Simulation summary

With r2SCAN, we obtain for an O atom (bonded to 2 In and 2 Zn; 3.45 Å from the defect) at an O vacancy (charge 0; the missing O was bonded to 1 In, 1 Ga and 1 Zn; nearest metals In at 1.6 Å, Ga at 1.7 Å, Zn at 1.8 Å, In at 3.7 Å and Zn at 4.0 Å) in amorphous InGaZnO4 of low density (4.75 g/cm³) (remark: not checked against measurements; a learned potential made the glass; with the core hole its sign may differ) an initial-state O 1s binding-energy shift (relative to its element's mean in the defect-free film) of 0.25 eV and an initial-state O 1s binding-energy shift (relative to the same atom without the defect) of -0.03 eV.